Formula  Symmetry  Case  Functional  Remark  Result
HfSnO4  P2/c  (111) surface, against: InP  band alignment (HSE06, as a correction to r2SCAN)  about 0.3 eV less on a face of like energy  valence-band discontinuity ΔEv seen by holes from InP (HSE06 hybrid functional) 3.02 eV
YCrO3  Pnma  (121) surface  band alignment (HSE06, as a correction to r2SCAN)  about 0.3 eV less on a face of like energy  valence-band discontinuity ΔEv seen by holes from InP (HSE06 hybrid functional) 1.10 eV; HSE06 limiting barrier height from InP at the most stable surface 1.10 eV